Computed values

compound  symmetry  system  theory  remark  specific surface energy [J/m^2]
Mg$_{5}$Ag$_{9}$  P4/mmm  (1 1 1) surface plane  r2SCAN  -  0.96
Zr$_{3}$Al  I4/mmm  (1 1 4) surface plane  r2SCAN  -  1.84
Cu$_{2}$AlSi$_{2}$As$_{3}$Se$_{2}$  Imm2  (0 1 0) surface plane  r2SCAN  -  0.31
Ti$_{2}$NbAu$_{2}$  I4/mmm  (0 0 1) surface plane  r²SCAN+rVV10  -  1.71
CuBe$_{2}$P$_{2}$N$_{5}$  C222$_{1}$  (1 3 0) surface plane  r2SCAN  may be polar  1.84
La$_{3}$NTe$_{3}$  Pnma  (0 1 0) surface plane  r²SCAN+rVV10  -  0.52
Bi2W3O12  P63  (0001) surface  r²SCAN+U+rVV10  -  0.55
Sc$_{3}$RuBr$_{4}$  P2$_{1}$/m  (2 0 -1) surface plane  r²SCAN+rVV10  -  0.14
Ga$_{4}$SnGeS$_{2}$  I-4  (1 1 2) surface plane  r2SCAN  may be polar  0.63
NbMnCo  Imma  (1 1 2) surface plane  r2SCAN  -  2.47
ilmenite-type MgSnO3  R-3  (0001) surface  r2SCAN  -  1.06
Mg$_{23}$SnN$_{16}$  P1  (1 -1 0) surface plane  r2SCAN  may be polar  1.27
Se$_{5}$S  P1  (1 -1 0) surface plane  r²SCAN+rVV10  -  0.21
Pt$_{2}$Ga$_{3}$  P-3m1  (10-10) surface plane  r2SCAN  -  1.09
InGa$_{3}$Sb$_{3}$As  P6$_{3}$mc  (21-30) surface plane  r2SCAN  -  0.43
ScNi  Cmcm  (0 1 0) surface plane, spin polarization neglected  r2SCAN  -  1.22